DFT results

We ran DFT-r2SCAN on intermetallic Zn2Al (#164) and found that its ε′(633 nm) is -33 and its imaginary dielectric function ε2(633 nm) is 23.
When the molybdenum cobalt nitride Mo3Co2N (#213) is calculated with DFT-r2SCAN, the ε′(633 nm) is 0.68 and the imaginary dielectric function ε2(633 nm) is 38.
We ran DFT-r2SCAN on CoGa4Al (I4/mcm) and found that its ε′(633 nm) is 12 and its imaginary dielectric function ε2(633 nm) is 44.
We ran r2SCAN+rVV10 on intermetallic Sc3HfBi4 (#65) and found that its ε′(633 nm) is 11 and its imaginary dielectric function ε2(633 nm) is 17.
We ran DFT-r2SCAN on intermetallic NiPt5 (#123) and found that its ε′(633 nm) is -20 and its imaginary dielectric function ε2(633 nm) is 23.
We ran DFT-r2SCAN on intermetallic CaPtIn (#189) and found that its ε′(633 nm) is -9.9 and its imaginary dielectric function ε2(633 nm) is 14.
When thiospinel Ir2CuS4 is calculated with DFT-r2SCAN, the ε′(633 nm) is 12 and the imaginary dielectric function ε2(633 nm) is 4.8.
When the scandium iron phosphide ScFe4P2 (#136) is calculated with DFT-r2SCAN, the ε′(633 nm) is -1.8 and the imaginary dielectric function ε2(633 nm) is 16.